Simulation summary

We ran PBE0-D3(BJ) on r2SCAN+rVV10 geometries on the reaction Al-N + HF → Al-F + H-N of one molecule with one Al-N bond in AlN glass (mean over 3 typical bonds) (remark: the same calculation in r2SCAN+rVV10 missed its lab check on reaction energies; a learned potential made the glass; the search is unsure in glasses with a metal; many such bonds gave no path; at some sites the attacked bond doesn't fully break) and found that its energy of reaction from the separated gas molecule and glass, negative when energetically favored is -0.07 eV.